crystal; space group; case; method; remark; result; experimental value
Lu1 O4 Ru1; No. 8; -; DFT (r2SCAN); -; "density ρ 7.97 g/cm^3; formation energy with respect to competing phases 95 meV atom⁻¹; cohesive energy 5.85 eV/atom"; -
Ba3 Fe2 O7; No. 63; -; r2SCAN+U; the magnetic order is undecided; "max. atomic moment 3.62 μB; magnetic polarization J 0.56 T; magnitude of the spin polarization at the Fermi level 100 %; magnetic energy difference ΔE = E_other − E_FM (lowest-energy other order) 0.0 meV per magnetic atom"; -
PmMg12Cd2SnBi9; P-1; no spin; DFT (r2SCAN); 4f levels left out; calculated band gap 0.07 eV; -
Au5 Te6 Tl6; No. 2; -; r2SCAN+rVV10; -; V/N 30.4 A^3/atom; -
Cu2CoO4; Fd-3m; -; r2SCAN+U; -; V/N 10.0 A^3/atom; -
Fe1 Hf2 Mn1; No. 123; -; DFT (r2SCAN); -; ΔE_f -0.07 eV/atom; -
P1 Ru2; No. 62; -; DFT-PBE; -; "shear modulus G 70 GPa; Young modulus 192 GPa"; -
Al1 C2 Cs1 N4; No. 122; -; r2SCAN+rVV10; -; ΔE_f -0.62 eV/atom; -
TiBeBC; P-3m1; -; r2SCAN+rVV10; -; V/N 8.3 A^3/atom; -
Bi2 Li5 Sn1 Yb2; No. 107; -; r2SCAN+rVV10; -; "max. atomic moment 0.24 μB; magnetic polarization J 0.01 T; magnitude of the spin polarization at the Fermi level 45 %; magnetic energy difference ΔE = E_other − E_FM (lowest-energy other order) -6.8 meV per magnetic atom"; -
sanguite (KCuCl3); -; -; r2SCAN+rVV10; -; total magnetic moment per atom 0.00 μB/atom; -
Cs2Zn3S4; Ibam; -; hybrid DFT (HSE06); -; calculated min. direct gap 4.09 eV; -
Bi1 Co1 S3; No. 62; -; r2SCAN+rVV10; -; V/N 18.7 A^3/atom; -
leonardsenite (MgAlF5·2H2O); -; -; r2SCAN+rVV10; -; total magnetic moment per atom 0.00 μB/atom; -
Ca1 P2 Tl2; No. 194; -; DFT (r2SCAN); -; calculated band gap 0.00 eV; -
F6 Pd1 Zr1; No. 148; compare: mixture; RPBE against the same mixture; -; RPBE energy relative to the mixture of competing phases -55 meV atom⁻¹; -
Cu1 F4 K2; No. 64; -; r2SCAN+rVV10; -; "density ρ 3.42 g/cm^3; formation energy with respect to competing phases -4 meV atom⁻¹; cohesive energy 3.95 eV/atom"; Cu1 F4 K2 (tetragonal): density = 3.31 g/cm³ (298 K, X-ray density)
I3 Nb1 Rb1; No. 194; -; r2SCAN+rVV10; -; "max. atomic moment 1.82 μB; magnetic polarization J 0.00 T; magnetic energy difference ΔE = E_other − E_FM (lowest-energy other order) -183 meV per magnetic atom"; -
H1 Nb1 O4 V1; No. 9; -; r2SCAN+rVV10; -; "formation energy with respect to competing phases 54 meV atom⁻¹; total density of states (TDOS) at E_F 0.10 per eV per atom"; -
ordered Cs0.5Na0.5BaI2; No. 14; -; hybrid DFT (HSE06); -; calculated band gap 0.80 eV; -
Hg2 Na2 O3; No. 44; -; DFT (r2SCAN); -; V/N 16.6 A^3/atom; -
K1 Sm1 Sn1; No. 129; -; DFT (r2SCAN); 4f levels left out; calculated min. direct gap 0.44 eV; -
CsRb3Cl4; Im-3m; -; evGW0; -; calculated band gap 8.60 eV; -
TmOs2; P63/mmc; -; DFT-PBE; 4f moments left out; total magnetic moment per atom 0.00 μB/atom; -